Sc2O2Se (P-3m1) was studied in DFT (r2SCAN) (remark: doubtful: it includes the strain energy of another functional's geometry), where its formation enthalpy equals -3.24 eV per atom.
rhombohedral InBPAs (No. 160) (in the unit cell of GaBPAs) was studied in M06-SX, where its calculated bandgap energy equals 0.00 eV.
monoclinic Ti₂WAl₂ (No. 12) was studied in DFT (r2SCAN), where its shortest center-to-vertex distance in the Ti coordination polyhedron equals 2.686 Å and its distance from Ti to its farthest first-shell neighbor equals 3.337 Å.
monoclinic C₈H₄Cl₂O₂ (No. 15) was studied in DFT (LDA), where its formation enthalpy equals -0.20 eV per atom.
Within HSEsol+SOC, rhombohedral KRhS₂ (No. 160) is found to have an electron effective mass of 0.41 mₑ.
Within DFT (PBEsol), trigonal InBAs₂ (No. 156) is found to have a formation enthalpy of 0.27 eV per atom.
Within SevenNet-l3i5 (machine-learned potential), BiTaSe4 (Pnna) is found to have a V/N of 28.0 Å3/atom.
Within WC, cubic MgZrPd₂ (No. 225) is found to have a formation enthalpy of -0.70 eV per atom.